amorphous InGaZnO4 (cooled at 3 K/ps), O atom (bonded to 1 Ga and 3 Zn; 3.44 Å from the defect) at an O vacancy (charge 0; the missing O was bonded to 2 In and 1 Zn; nearest metals In at 1.8 Å, In at 1.9 Å, Zn at 2.0 Å, Ga at 3.0 Å and Zn at 3.4 Å) / r2SCAN meta-GGA (remark: such values missed their lab check; a learned potential made the glass) / C_Q(¹⁷O): 3.75 MHz / EFG asymmetry parameter η: 0.24